DFT results

formula & space group & case & theory & net μ$_{spin}$ per cell [μ_B] & largest single-site spin moment (m$_{max}$) [μ_B] \\
\hline
LiCl & R-3m & neutral Cl vacancy, under +1% of biaxial strain in the (111) plane, 32-atom cell & DFT (PBEsol) & 1.002 & 0.009 \\